Relaxed structures from a DFT study of an As dangling bond (backed by two Ga and one Al) near the interface of Al2O3 on As-terminated GaAs(001)

They can include metastable forms and reference structures, such as a clean host or a free molecule. Learned potentials proposed many of the starting structures, and made any amorphous part.

A reaction's end (Al56As56Ga48H6O78), relaxed in r2SCAN:
244
Lattice="11.3358 0 0 0 11.3358 0 -0.0883 -0.3394 31.3893" pbc="T T T"
As 1.643 6.992 0.099
As 10.123 4.004 0.17
As 3.6 3.545 0.252
H 11.215 5.057 0.348
As 0.841 0.411 0.378
As 7.385 7.326 0.4
As 10.298 10.029 0.567
As 4.797 10.164 0.745
As 6.517 0.586 0.928
Ga 2.685 5.395 1.581
Ga 8.48 5.414 1.561
Ga 11.261 2.486 1.715
Ga 5.332 2.692 1.745
Ga 0.191 8.048 1.694
Ga 2.727 11.032 1.907
Ga 5.774 8.205 1.951
Ga 8.54 10.933 2.079
As 7.036 3.972 3.027
As 1.368 3.927 3.14
As 4.193 6.737 3.115
As 9.916 6.76 3.1
As 4.109 1.188 3.296
As 9.893 1.182 3.286
As 1.414 9.512 3.27
As 7.114 9.554 3.468
Ga 5.646 5.374 4.535
Ga 8.404 2.604 4.602
Ga 11.273 5.318 4.557
Ga 2.845 8.107 4.646
Ga 0.002 11.011 4.637
Ga 2.729 2.603 4.689
Ga 8.579 8.092 4.707
Ga 5.599 11.069 4.683
As 7.044 1.149 6.046
As 4.238 3.983 6.027
As 9.856 3.958 6.036
As 1.378 6.71 6.019
As 7.062 6.719 6.046
As 1.373 1.108 6.073
As 4.208 9.591 6.053
As 9.936 9.597 6.068
Ga 5.652 8.183 7.446
Ga 8.474 11.023 7.446
Ga 11.267 2.512 7.459
Ga 5.621 2.552 7.458
Ga 8.459 5.335 7.492
Ga 2.805 5.351 7.471
Ga 0.007 8.156 7.454
Ga 2.798 11.013 7.48
As 4.229 1.111 8.87
As 9.874 1.093 8.889
As 1.375 3.916 8.869
As 7.041 3.926 8.899
As 4.224 6.782 8.874
As 9.896 6.768 8.867
As 1.393 9.571 8.882
As 7.063 9.6 8.866
Ga 2.8 2.508 10.296
Ga 8.455 2.506 10.311
Ga 11.291 5.335 10.284
Ga 5.64 5.372 10.295
Ga 2.809 8.179 10.316
Ga 8.479 8.174 10.288
Ga 5.66 11.04 10.285
Ga 11.291 10.973 10.285
As 1.384 1.05 11.671
As 7.079 1.084 11.748
As 4.224 3.96 11.694
As 9.837 3.963 11.71
As 1.383 6.726 11.708
As 7.078 6.757 11.725
As 4.236 9.628 11.687
As 9.864 9.576 11.728
Ga 11.247 2.463 13.008
Ga 5.68 2.582 13.098
Ga 11.257 8.1 13.106
Ga 5.677 8.234 13.075
Ga 2.827 11.023 13.134
Ga 2.797 5.328 13.157
Ga 8.441 5.346 13.236
Ga 8.486 10.991 13.207
As 1.354 3.782 14.427
As 9.947 1.102 14.535
As 4.253 1.205 14.478
As 4.287 6.826 14.493
As 1.377 9.507 14.451
As 7.031 9.554 14.612
As 7.03 3.903 14.677
As 9.901 6.741 14.66
Ga 11.223 5.048 15.898
Ga 2.825 8.19 15.91
Ga 0.109 10.987 15.897
Ga 5.655 11.148 15.897
Ga 2.792 2.509 15.986
Ga 5.482 5.322 16.018
Ga 8.529 2.441 16.073
Ga 8.533 8.235 16.118
As 1.91 6.082 17.001
As 3.701 10.207 17.147
As 9.581 10.152 17.141
As 1.849 0.62 17.392
As 3.692 4.361 17.433
As 7.037 1.031 17.536
As 10.13 3.591 17.49
As 7.053 6.689 17.498
H 5.939 2.117 17.713
H 1.428 6.322 18.415
Al 8.704 5.206 18.581
Al 10.046 9.832 19.406
Al 4.248 10.249 19.495
O 9.745 6.105 19.683
Al 6.402 7.384 19.719
O 10.91 8.321 19.951
O 5.072 8.719 20.012
O 5.316 0.276 20.084
O 8.19 4.331 20.143
O 8.415 10.121 20.112
O 2.244 7.479 20.238
O 2.581 10.299 20.168
Al 7.274 0.115 20.279
O 2.732 1.981 20.256
Al 1.486 0.562 20.399
O 5.482 3.237 20.411
Al 1.201 9.06 20.39
O 0.069 10.644 20.41
O 8.262 1.591 20.549
O 5.139 6.245 20.452
Al 4.447 1.782 20.564
O 0.266 1.955 20.603
O 0.364 4.625 20.622
Al 3.952 7.539 20.708
Al 7.25 3.057 20.799
O 2.851 4.674 20.807
Al 1.556 5.902 20.801
O 7.754 7.733 20.787
Al 1.542 3.261 20.938
Al 9.895 4.749 20.915
Al 9.603 7.412 20.91
Al 4.6 4.685 21.129
Al 9.99 1.649 21.273
Al 7.881 9.226 21.855
O 9.7 3.257 22.055
O 9.616 8.891 22.142
O 7.21 10.908 22.107
O 9.749 6.047 22.164
O 1.076 9.04 22.167
O 1.783 0.608 22.272
O 4.403 1.684 22.334
O 3.778 7.701 22.444
Al 10.945 10.113 22.374
O 10.142 0.39 22.485
O 1.343 6.357 22.523
O 7.014 2.891 22.578
O 4.851 4.509 22.847
O 1.495 3.441 22.891
O 4.163 10.23 22.932
Al 3.414 0.373 23.013
Al 2.086 7.905 23.026
O 6.694 8.511 23.162
Al 4.953 8.795 23.267
Al 5.449 2.6 23.427
Al 8.574 3.046 23.403
Al 1.359 1.791 23.557
Al 7.511 0.208 23.742
Al 1.33 5.055 23.729
Al 9.544 5.922 23.888
O 8.636 1.533 24.222
O 11.218 10.327 24.174
O 8.499 4.495 24.35
O 6.01 0.913 24.357
Al 10.05 0.394 24.508
O 2.75 1.116 24.489
O 8.751 7.375 24.453
O -0.031 1.789 24.582
Al 4.603 5.043 24.587
O 2.78 5.598 24.617
O 8.658 10.397 24.551
O 11.099 5.364 24.651
O 2.082 8.493 24.677
Al 6.754 7.642 24.812
O 4.964 3.298 24.938
O 4.946 8.22 24.937
O 6.291 5.912 25.002
Al 9.115 8.873 25.337
Al 0.789 9.521 25.392
Al 7.499 4.866 25.811
Al 3.51 8.957 25.819
O 4.235 10.568 25.945
Al 5.606 0.333 25.986
Al 2.85 0.527 26.178
O 7.575 8.489 26.272
O 10.728 8.744 26.269
Al -0.012 1.97 26.353
O 1.874 10.369 26.415
O 10.303 0.507 26.481
O 4.199 5.014 26.483
Al 10.824 5.125 26.49
Al 2.774 6.002 26.45
O 8.957 5.598 26.606
Al 4.749 3.354 26.71
O 4.465 1.489 26.83
O 1.706 1.87 26.805
O 6.981 0.026 26.924
O 10.602 3.445 26.929
O 6.582 3.797 26.948
O 1.154 5.57 26.937
O 3.185 7.675 26.998
Al 7.713 8.391 28.002
Al 11.116 8.686 28.081
Al 10.322 0.311 28.248
O 3.765 3.126 28.405
Al 8.829 5.631 28.386
Al 1.744 2.356 28.547
O 10.564 5.473 28.547
Al 6.934 0.112 28.64
O 7.445 6.732 28.558
O 1.022 7.6 28.624
O 9.409 8.63 28.6
Al 4.445 1.38 28.742
O 11.181 1.767 28.718
Al 6.829 3.55 28.715
O 0.178 10.341 28.665
Al 2.934 7.69 28.822
Al 10.551 3.521 28.921
O 8.516 3.975 28.902
Al 1.059 5.718 28.888
O 2.936 5.838 28.927
O 5.138 -0.253 29.001
O 6.247 1.914 28.988
O 8.799 0.05 29.11
O 2.655 0.885 29.063
O 1.056 3.876 29.111
O 7.126 9.543 29.226
O 4.835 7.786 29.308
O 2.929 9.448 29.338
O 5.684 4.838 29.38
Al 1.736 10.745 29.544
Al 3.918 4.473 29.598
Al 4.717 9.541 29.743
Al 6.083 6.558 29.768
Al 8.818 9.761 29.941
H 10.259 6.632 30.607
H 9.54 6.826 30.719
H 6.814 0.393 30.858

A reaction's end (Al56As56Ga48H6O78), relaxed in r2SCAN:
244
Lattice="11.3358 0 0 0 11.3358 0 -0.0883 -0.3394 31.3893" pbc="T T T"
As 9.68 3.569 0.065
H 2.439 7.576 0.145
As 3.63 3.525 0.273
As 1.266 6.609 0.287
As 7.527 7.34 0.329
As 0.839 0.492 0.393
As 10.259 10.075 0.607
As 4.82 10.166 0.717
As 6.53 0.6 0.923
Ga 8.586 5.326 1.408
Ga 11.147 2.551 1.648
Ga 2.681 5.218 1.744
Ga 5.376 2.695 1.766
Ga 0.022 8.072 1.829
Ga 5.857 8.193 1.881
Ga 2.728 11.064 1.889
Ga 8.52 10.973 2.115
As 7.072 3.996 3.01
As 4.215 6.735 3.066
As 9.834 6.693 3.143
As 1.291 3.84 3.204
As 4.118 1.181 3.297
As 9.906 1.19 3.314
As 1.426 9.511 3.254
As 7.106 9.544 3.468
Ga 5.646 5.344 4.511
Ga 8.396 2.598 4.601
Ga 11.261 5.312 4.592
Ga 2.853 8.089 4.622
Ga 11.321 10.996 4.641
Ga 2.712 2.547 4.716
Ga 8.535 8.068 4.731
Ga 5.586 11.051 4.685
As 7.035 1.136 6.043
As 4.223 3.967 6.016
As 1.385 6.705 6.018
As 1.359 1.066 6.1
As 9.839 3.944 6.057
As 7.022 6.697 6.061
As 4.195 9.573 6.054
As 9.925 9.569 6.068
Ga 8.465 11.009 7.442
Ga 5.61 2.538 7.453
Ga 11.255 2.495 7.468
Ga 2.8 5.334 7.471
Ga 8.441 5.322 7.502
Ga 0.002 8.143 7.456
Ga 5.632 8.168 7.458
Ga 2.789 10.984 7.498
As 4.221 1.097 8.871
As 9.862 1.075 8.894
As 1.367 3.902 8.871
As 7.025 3.909 8.905
As 4.21 6.766 8.885
As 9.886 6.755 8.868
As 1.381 9.55 8.897
As 7.054 9.588 8.867
Ga 2.792 2.494 10.298
Ga 8.443 2.491 10.314
Ga 11.281 5.32 10.285
Ga 5.63 5.357 10.301
Ga 2.797 8.159 10.328
Ga 8.471 8.163 10.29
Ga 5.653 11.028 10.287
Ga 11.28 10.959 10.292
As 1.376 1.038 11.675
As 4.214 3.946 11.699
As 9.827 3.95 11.712
As 1.37 6.709 11.716
As 7.07 6.745 11.728
As 4.227 9.615 11.69
As 9.853 9.563 11.735
As 7.07 1.071 11.753
Ga 11.237 2.451 13.009
Ga 5.671 2.571 13.101
Ga 11.247 8.087 13.111
Ga 5.669 8.222 13.078
Ga 2.82 11.01 13.137
Ga 2.787 5.313 13.162
Ga 8.434 5.334 13.238
Ga 8.476 10.98 13.212
As 1.345 3.769 14.432
As 9.938 1.092 14.538
As 4.246 1.192 14.482
As 4.276 6.814 14.497
As 1.368 9.495 14.456
As 7.022 9.542 14.616
As 7.021 3.892 14.68
As 9.893 6.729 14.664
Ga 11.215 5.035 15.902
Ga 2.817 8.18 15.917
Ga 0.1 10.977 15.899
Ga 5.648 11.136 15.901
Ga 2.784 2.496 15.988
Ga 5.474 5.312 16.021
Ga 8.521 2.432 16.076
Ga 8.527 8.225 16.119
As 1.903 6.066 17.008
As 9.57 10.145 17.141
As 3.693 10.199 17.15
As 1.84 0.611 17.394
As 3.686 4.345 17.435
As 7.03 1.022 17.54
As 10.12 3.582 17.495
As 7.047 6.682 17.498
H 5.932 2.108 17.718
H 1.413 6.292 18.425
Al 8.699 5.205 18.582
Al 10.044 9.833 19.405
Al 4.248 10.252 19.495
O 9.744 6.106 19.679
Al 6.404 7.386 19.717
O 10.91 8.321 19.949
O 5.076 8.724 20.012
O 5.314 0.278 20.089
O 8.188 4.335 20.147
O 8.414 10.124 20.114
O 2.247 7.487 20.224
O 2.581 10.303 20.171
Al 7.274 0.119 20.275
O 2.733 1.98 20.256
Al 1.485 0.562 20.397
O 5.483 3.237 20.412
O 5.138 6.247 20.445
Al 1.2 9.065 20.385
O 0.067 10.645 20.406
O 8.263 1.595 20.551
Al 4.448 1.785 20.567
O 0.265 1.954 20.597
O 0.362 4.622 20.608
Al 3.952 7.542 20.699
Al 7.25 3.06 20.803
O 2.85 4.676 20.798
Al 1.554 5.904 20.765
O 7.755 7.736 20.786
Al 1.541 3.259 20.927
Al 9.894 4.75 20.912
Al 9.603 7.413 20.908
Al 4.6 4.688 21.124
Al 9.991 1.653 21.274
Al 7.882 9.232 21.851
O 9.703 3.262 22.057
O 9.617 8.896 22.141
O 7.212 10.915 22.109
O 9.749 6.049 22.161
O 1.075 9.046 22.162
O 1.78 0.608 22.274
O 4.405 1.691 22.339
O 3.777 7.705 22.435
Al 10.945 10.118 22.375
O 10.15 0.397 22.489
O 1.334 6.359 22.489
O 7.018 2.897 22.582
O 4.858 4.518 22.841
O 1.489 3.432 22.873
O 4.15 10.232 22.946
Al 3.411 0.381 23.014
Al 2.082 7.9 23.007
O 6.693 8.517 23.158
Al 4.951 8.8 23.259
Al 5.458 2.596 23.437
Al 8.578 3.054 23.408
Al 1.353 1.789 23.558
Al 7.52 0.217 23.741
Al 1.32 5.049 23.681
Al 9.546 5.93 23.885
O 8.644 1.542 24.226
O 11.215 10.324 24.181
O 6.019 0.929 24.355
O 8.503 4.505 24.356
O 8.762 7.386 24.448
Al 10.054 0.401 24.524
O 2.749 1.124 24.492
O -0.027 1.792 24.597
Al 4.618 5.048 24.575
O 11.111 5.362 24.631
O 2.773 5.593 24.565
O 8.664 10.407 24.553
O 2.068 8.465 24.665
Al 6.75 7.66 24.812
O 4.978 3.315 24.943
O 4.939 8.233 24.931
O 6.298 5.927 25.01
Al 9.126 8.882 25.332
Al 0.79 9.507 25.386
Al 7.513 4.887 25.826
Al 3.496 8.997 25.799
O 4.265 10.588 25.947
Al 5.624 0.362 25.992
Al 2.867 0.536 26.181
O 7.584 8.511 26.262
O 10.737 8.741 26.283
Al -0.01 1.979 26.374
Al 2.745 6.023 26.35
O 1.926 10.332 26.381
O 10.316 0.508 26.502
O 4.161 5.032 26.471
Al 10.836 5.11 26.463
O 9.006 5.617 26.595
Al 4.749 3.383 26.722
O 4.47 1.512 26.829
O 1.71 1.851 26.823
O 7.009 0.061 26.917
O 10.629 3.459 26.945
O 1.154 5.598 26.941
O 3.187 7.664 26.948
O 6.574 3.837 26.96
Al 7.726 8.396 27.99
Al 11.128 8.683 28.096
Al 10.341 0.311 28.275
O 3.797 3.153 28.42
Al 8.856 5.651 28.373
O 7.447 6.729 28.497
Al 6.961 0.152 28.634
Al 1.712 2.336 28.57
O 10.572 5.513 28.648
O 9.42 8.61 28.624
Al 4.459 1.401 28.741
O 11.199 1.773 28.741
Al 6.837 3.572 28.733
O 1.059 7.605 28.656
Al 3.005 7.698 28.739
O 0.212 10.338 28.662
O 8.513 4.014 28.867
Al 1.066 5.718 28.872
O 5.169 -0.227 28.986
O 6.262 1.933 28.983
O 8.809 0.01 29.11
O 2.673 0.886 29.073
Al 10.552 3.543 29.076
O 1.08 3.887 29.125
O 2.924 5.888 29.071
O 7.105 9.526 29.221
O 4.871 7.777 29.276
O 3.003 9.444 29.287
O 5.688 4.855 29.405
Al 3.925 4.483 29.634
Al 1.775 10.724 29.563
Al 6.131 6.564 29.748
Al 4.804 9.545 29.705
Al 8.795 9.728 29.969
H 1.091 8.605 30.512
H 6.856 0.415 30.864
H 1.12 9.168 31.002

A reaction's end (Al56As56Ga48H6O78), relaxed in r2SCAN:
244
Lattice="11.3358 0 0 0 11.3358 0 -0.0883 -0.3394 31.3893" pbc="T T T"
As 9.685 3.569 0.043
As 3.606 3.576 0.3
As 0.858 0.424 0.381
As 1.788 7.143 0.389
As 7.427 7.323 0.373
As 10.317 10.045 0.58
As 4.831 10.187 0.744
As 6.552 0.62 0.919
Ga 8.577 5.33 1.41
Ga 11.184 2.586 1.624
Ga 5.378 2.719 1.763
Ga 2.777 5.362 1.755
Ga 0.118 8.128 1.868
Ga 5.84 8.229 1.939
Ga 2.748 11.066 1.904
Ga 8.575 10.992 2.091
As 7.082 4.013 3.018
As 9.877 6.723 3.103
As 1.335 3.922 3.153
As 4.268 6.784 3.169
As 4.131 1.211 3.298
As 9.947 1.22 3.295
As 1.453 9.57 3.327
As 7.148 9.589 3.465
Ga 8.422 2.618 4.59
Ga 11.282 5.34 4.576
Ga 5.701 5.371 4.559
Ga 2.731 2.609 4.69
Ga 2.871 8.131 4.683
Ga 8.581 8.101 4.709
Ga 0.008 11.054 4.674
Ga 5.617 11.088 4.685
As 7.064 1.166 6.047
As 4.246 3.995 6.026
As 9.865 3.971 6.047
As 1.394 6.726 6.033
As 1.393 1.129 6.104
As 7.08 6.738 6.072
As 4.234 9.616 6.074
As 9.949 9.601 6.073
Ga 8.486 11.034 7.447
Ga 11.278 2.533 7.473
Ga 5.633 2.564 7.458
Ga 8.478 5.348 7.507
Ga 2.82 5.361 7.48
Ga 0.02 8.171 7.466
Ga 5.667 8.198 7.466
Ga 2.817 11.03 7.501
As 4.247 1.128 8.883
As 9.885 1.103 8.894
As 1.389 3.931 8.883
As 7.051 3.937 8.905
As 4.235 6.794 8.886
As 9.912 6.78 8.881
As 1.406 9.584 8.894
As 7.08 9.615 8.879
Ga 2.811 2.519 10.306
Ga 8.463 2.514 10.316
Ga 11.303 5.346 10.297
Ga 5.65 5.38 10.302
Ga 2.818 8.187 10.326
Ga 8.49 8.184 10.298
Ga 11.3 10.984 10.292
Ga 5.673 11.051 10.296
As 1.394 1.059 11.678
As 4.234 3.97 11.703
As 9.845 3.97 11.716
As 1.393 6.735 11.719
As 7.087 6.765 11.733
As 4.245 9.637 11.694
As 9.874 9.586 11.736
As 7.09 1.094 11.757
Ga 11.252 2.468 13.013
Ga 5.686 2.589 13.105
Ga 11.262 8.107 13.113
Ga 5.683 8.239 13.08
Ga 2.833 11.028 13.14
Ga 2.804 5.333 13.164
Ga 8.448 5.35 13.242
Ga 8.492 10.997 13.213
As 1.36 3.786 14.433
As 9.953 1.106 14.54
As 4.258 1.21 14.484
As 4.291 6.831 14.5
As 1.382 9.512 14.457
As 7.036 9.558 14.616
As 7.035 3.907 14.683
As 9.907 6.746 14.666
Ga 11.225 5.048 15.901
Ga 2.827 8.193 15.916
Ga 0.112 10.989 15.901
Ga 5.659 11.15 15.9
Ga 2.795 2.51 15.992
Ga 5.485 5.325 16.021
Ga 8.531 2.441 16.076
Ga 8.536 8.238 16.12
As 1.912 6.079 17.006
As 3.703 10.208 17.148
As 9.582 10.155 17.144
As 1.851 0.62 17.397
As 3.696 4.361 17.437
As 7.038 1.032 17.54
As 10.132 3.59 17.491
As 7.052 6.691 17.498
H 5.939 2.117 17.716
H 1.422 6.308 18.422
Al 8.695 5.198 18.575
Al 10.038 9.82 19.407
Al 4.241 10.237 19.494
O 9.733 6.097 19.679
Al 6.393 7.375 19.719
O 10.901 8.308 19.954
O 5.064 8.709 20.015
O 5.311 0.262 20.085
O 8.181 4.316 20.135
O 8.405 10.104 20.111
O 2.238 7.475 20.23
O 2.574 10.29 20.168
Al 7.269 0.101 20.277
O 2.726 1.969 20.255
Al 1.477 0.549 20.393
O 5.474 3.22 20.4
O 5.128 6.234 20.444
Al 1.193 9.052 20.389
O 0.061 10.631 20.408
O 8.259 1.574 20.548
Al 4.441 1.767 20.56
O 0.257 1.94 20.594
O 0.35 4.609 20.606
Al 3.943 7.528 20.707
Al 7.242 3.04 20.79
O 2.837 4.664 20.796
Al 1.541 5.892 20.767
O 7.739 7.72 20.795
Al 1.53 3.247 20.924
Al 9.882 4.735 20.907
Al 9.59 7.4 20.91
Al 4.589 4.67 21.109
Al 9.984 1.634 21.272
Al 7.867 9.212 21.861
O 9.694 3.244 22.051
O 9.604 8.879 22.144
O 7.202 10.896 22.109
O 9.727 6.032 22.157
O 1.069 9.033 22.167
O 1.769 0.594 22.269
O 4.397 1.667 22.331
O 3.764 7.685 22.443
Al 10.935 10.098 22.376
O 10.141 0.378 22.489
O 1.31 6.347 22.489
O 7.006 2.868 22.569
O 4.85 4.489 22.826
O 1.476 3.421 22.874
Al 3.399 0.363 23.008
Al 2.068 7.88 23.016
O 4.132 10.213 22.952
O 6.671 8.505 23.171
Al 4.928 8.781 23.277
Al 5.446 2.58 23.425
Al 8.564 3.03 23.396
Al 1.343 1.775 23.553
Al 7.506 0.199 23.742
Al 1.3 5.038 23.683
Al 9.514 5.912 23.878
O 8.633 1.522 24.223
O 11.199 10.297 24.183
O 8.47 4.483 24.336
O 6.008 0.911 24.358
O 8.738 7.371 24.447
Al 10.042 0.378 24.517
O 2.741 1.111 24.485
O 2.771 5.596 24.54
O -0.036 1.766 24.591
Al 4.601 5.03 24.553
O 11.077 5.341 24.62
O 8.648 10.387 24.555
O 2.051 8.436 24.68
Al 6.731 7.643 24.82
O 4.96 3.298 24.932
O 6.271 5.909 24.992
O 4.914 8.213 24.951
Al 9.108 8.862 25.338
Al 0.772 9.484 25.393
Al 7.473 4.854 25.803
Al 3.473 8.984 25.828
Al 5.612 0.346 25.994
O 4.25 10.575 25.952
Al 2.855 0.52 26.17
Al 2.755 6.039 26.324
O 7.566 8.489 26.271
O 10.722 8.715 26.29
Al -0.021 1.949 26.367
Al 10.791 5.087 26.45
O 1.911 10.318 26.379
O 10.306 0.477 26.492
O 4.147 5.02 26.455
O 8.947 5.592 26.568
Al 4.725 3.368 26.71
O 4.456 1.499 26.826
O 1.702 1.839 26.808
O 6.987 0.039 26.931
O 10.596 3.426 26.921
O 1.153 5.565 26.855
O 6.547 3.81 26.952
O 3.151 7.665 26.993
Al 7.703 8.394 28.002
Al 11.106 8.655 28.11
Al 10.327 0.287 28.265
Al 8.826 5.641 28.346
O 3.755 3.133 28.417
O 10.566 5.486 28.506
O 7.432 6.729 28.528
Al 6.935 0.116 28.648
Al 1.719 2.335 28.55
O 9.397 8.608 28.619
Al 4.44 1.379 28.735
O 11.195 1.75 28.715
Al 6.814 3.555 28.726
Al 1.065 5.67 28.704
O 1.007 7.547 28.674
O 0.195 10.312 28.662
Al 2.936 7.672 28.817
O 8.492 4.008 28.857
O 5.131 -0.256 28.991
O 6.233 1.915 28.984
Al 10.524 3.506 29.027
O 2.88 5.839 29.03
O 8.801 0.009 29.113
O 2.656 0.879 29.073
O 1.046 3.881 29.091
O 7.102 9.531 29.231
O 4.822 7.769 29.306
O 2.926 9.424 29.348
O 5.663 4.845 29.385
Al 3.904 4.467 29.63
Al 1.741 10.733 29.568
Al 4.73 9.534 29.741
Al 6.091 6.556 29.762
Al 8.795 9.731 29.97
H 10.285 6.587 30.583
H 9.645 6.912 30.794
H 6.845 0.432 30.85
H 0.77 5.832 31.026

A reaction's end (Al56As56Ga48H6O78), relaxed in r2SCAN:
244
Lattice="11.3358 0 0 0 11.3358 0 -0.0883 -0.3394 31.3893" pbc="T T T"
As 9.706 3.589 0.042
H 2.391 7.786 0.076
As 3.643 3.554 0.277
As 1.311 6.715 0.251
As 0.862 0.423 0.379
As 7.396 7.307 0.411
As 10.316 10.04 0.569
As 4.833 10.189 0.745
As 6.555 0.612 0.933
Ga 8.551 5.31 1.422
Ga 11.16 2.561 1.631
Ga 2.708 5.292 1.713
Ga 5.377 2.7 1.774
Ga 0.049 8.081 1.839
Ga 5.798 8.212 1.948
Ga 2.74 11.052 1.901
Ga 8.561 10.96 2.092
As 7.068 3.993 3.028
As 9.836 6.702 3.127
As 4.196 6.753 3.121
As 1.311 3.88 3.165
As 4.117 1.193 3.303
As 9.926 1.192 3.296
As 1.431 9.52 3.278
As 7.122 9.565 3.47
Ga 5.654 5.358 4.531
Ga 8.406 2.595 4.598
Ga 11.264 5.321 4.577
Ga 2.715 2.583 4.701
Ga 2.839 8.102 4.665
Ga 8.55 8.082 4.726
Ga -0.004 11.013 4.65
Ga 5.6 11.07 4.689
As 4.228 3.979 6.024
As 9.851 3.95 6.048
As 1.374 6.707 6.035
As 1.372 1.093 6.095
As 7.047 1.147 6.052
As 7.039 6.714 6.064
As 4.209 9.59 6.061
As 9.934 9.583 6.071
Ga 8.476 11.019 7.448
Ga 11.266 2.509 7.469
Ga 5.62 2.552 7.458
Ga 2.806 5.346 7.48
Ga 8.455 5.332 7.499
Ga 0.004 8.155 7.467
Ga 5.645 8.182 7.463
Ga 2.802 11.007 7.497
As 4.234 1.111 8.877
As 9.874 1.088 8.896
As 1.377 3.913 8.878
As 7.038 3.923 8.906
As 4.221 6.779 8.888
As 9.893 6.764 8.876
As 1.393 9.568 8.895
As 7.065 9.599 8.874
Ga 2.804 2.507 10.304
Ga 8.456 2.504 10.317
Ga 11.293 5.334 10.292
Ga 5.642 5.371 10.304
Ga 2.809 8.176 10.329
Ga 8.48 8.173 10.297
Ga 5.665 11.041 10.293
Ga 11.293 10.973 10.294
As 1.389 1.05 11.68
As 4.228 3.96 11.703
As 9.84 3.961 11.717
As 1.385 6.724 11.718
As 7.081 6.757 11.734
As 4.24 9.628 11.694
As 9.867 9.576 11.737
As 7.084 1.084 11.757
Ga 11.252 2.465 13.014
Ga 5.686 2.585 13.105
Ga 11.262 8.101 13.114
Ga 5.682 8.236 13.083
Ga 2.834 11.023 13.142
Ga 2.803 5.329 13.165
Ga 8.447 5.347 13.243
Ga 8.492 10.993 13.215
As 1.361 3.782 14.434
As 9.954 1.105 14.542
As 4.261 1.206 14.485
As 4.292 6.827 14.502
As 1.384 9.508 14.46
As 7.039 9.555 14.619
As 7.037 3.905 14.685
As 9.909 6.742 14.666
Ga 11.232 5.049 15.904
Ga 2.833 8.193 15.921
Ga 0.117 10.99 15.903
Ga 5.665 11.15 15.903
Ga 2.8 2.511 15.992
Ga 5.492 5.326 16.026
Ga 8.539 2.446 16.08
Ga 8.544 8.238 16.122
As 1.919 6.081 17.011
As 9.59 10.156 17.146
As 3.712 10.212 17.152
As 1.859 0.623 17.399
As 3.702 4.361 17.44
As 7.049 1.035 17.542
As 10.14 3.594 17.497
As 7.07 6.694 17.502
H 5.951 2.12 17.721
H 1.428 6.309 18.427
Al 8.724 5.218 18.588
Al 10.068 9.842 19.409
Al 4.273 10.262 19.496
O 9.768 6.119 19.687
Al 6.43 7.398 19.721
O 10.936 8.332 19.954
O 5.101 8.735 20.014
O 5.34 0.288 20.089
O 8.438 10.134 20.117
O 8.213 4.348 20.152
O 2.272 7.498 20.229
O 2.607 10.315 20.172
Al 7.3 0.13 20.279
O 2.76 1.995 20.255
Al 1.51 0.576 20.395
O 5.51 3.248 20.409
O 5.164 6.259 20.446
Al 1.226 9.077 20.388
O 0.093 10.657 20.407
O 8.289 1.605 20.55
Al 4.474 1.796 20.565
O 0.292 1.968 20.599
O 0.387 4.636 20.613
Al 3.978 7.553 20.702
Al 7.276 3.07 20.804
O 2.876 4.69 20.801
Al 1.579 5.917 20.776
O 7.78 7.747 20.791
Al 1.567 3.274 20.93
Al 9.92 4.763 20.92
Al 9.629 7.424 20.917
Al 4.627 4.698 21.12
Al 10.017 1.664 21.275
Al 7.907 9.243 21.856
O 9.73 3.272 22.059
O 9.642 8.908 22.144
O 7.237 10.926 22.112
O 9.775 6.06 22.172
O 1.103 9.059 22.165
O 1.808 0.623 22.271
O 4.434 1.699 22.336
O 3.804 7.716 22.437
Al 10.972 10.129 22.376
O 10.173 0.406 22.488
O 1.355 6.373 22.498
O 7.045 2.904 22.582
O 4.89 4.524 22.836
O 1.517 3.453 22.879
Al 3.438 0.391 23.01
Al 2.109 7.913 23.012
O 4.175 10.242 22.95
O 6.718 8.53 23.162
Al 4.976 8.809 23.264
Al 5.483 2.61 23.433
Al 8.604 3.066 23.409
Al 1.385 1.806 23.554
Al 7.547 0.229 23.743
Al 1.344 5.068 23.698
Al 9.573 5.942 23.899
O 8.672 1.552 24.227
O 11.246 10.339 24.179
O 6.048 0.942 24.359
O 8.527 4.514 24.357
Al 10.083 0.413 24.518
O 2.779 1.137 24.487
O 8.782 7.401 24.451
O 0.002 1.805 24.586
Al 4.648 5.061 24.567
O 2.814 5.618 24.558
O 8.691 10.418 24.556
O 11.136 5.384 24.653
O 2.098 8.479 24.67
Al 6.779 7.67 24.814
O 4.994 3.325 24.939
O 4.964 8.244 24.937
O 6.321 5.937 25.002
Al 9.149 8.893 25.339
Al 0.818 9.522 25.387
Al 7.533 4.895 25.824
Al 3.524 9.013 25.805
O 4.29 10.604 25.949
Al 5.651 0.377 25.995
Al 2.895 0.552 26.174
Al 2.794 6.053 26.342
O 7.603 8.522 26.268
O 10.767 8.752 26.28
Al 0.023 1.993 26.36
O 1.95 10.352 26.384
O 10.348 0.521 26.488
O 4.201 5.053 26.469
Al 10.86 5.137 26.504
O 8.996 5.641 26.596
Al 4.773 3.398 26.717
O 4.497 1.528 26.833
O 1.744 1.874 26.808
O 7.026 0.069 26.93
O 10.645 3.462 26.935
O 1.216 5.6 26.922
O 6.598 3.837 26.955
O 3.21 7.694 26.966
Al 7.74 8.43 27.999
Al 11.155 8.699 28.096
Al 10.37 0.333 28.258
O 3.795 3.166 28.418
Al 8.881 5.694 28.381
O 10.624 5.514 28.505
O 7.473 6.772 28.545
Al 6.976 0.159 28.646
Al 1.764 2.37 28.552
O 9.442 8.651 28.602
Al 4.479 1.414 28.741
O 11.242 1.784 28.725
Al 6.864 3.59 28.729
O 1.072 7.618 28.666
O 0.23 10.356 28.657
Al 1.109 5.729 28.833
Al 2.997 7.721 28.763
O 8.537 4.055 28.871
O 5.173 -0.221 28.997
O 6.277 1.949 28.987
Al 10.582 3.541 29.025
O 8.842 0.061 29.104
O 2.695 0.906 29.071
O 1.102 3.907 29.115
O 2.952 5.906 29.077
O 7.153 9.572 29.233
O 4.875 7.819 29.283
O 5.704 4.873 29.382
O 2.966 9.45 29.361
Al 3.948 4.497 29.634
Al 1.776 10.765 29.562
Al 4.772 9.571 29.744
Al 6.122 6.587 29.757
Al 8.846 9.784 29.943
H 10.039 6.485 30.414
H 9.381 6.797 30.61
H 6.843 0.438 30.865
